DFT results

| Formula | Symmetry | Method | Valence-band separation Ev1 − Ev2 [eV] |
|---|---|---|---|
| Y3GaO6 | Cmc21 | DFT-r2SCAN | 0.10 |
| Rb2CaCd2S4 | C2/m | r²SCAN+rVV10 | 0.11 |
| K3PO3Se | P21/m | DFT-r2SCAN | 0.03 |
| C5H2Br2S3 | P21/c | r²SCAN+rVV10 | 0.00 |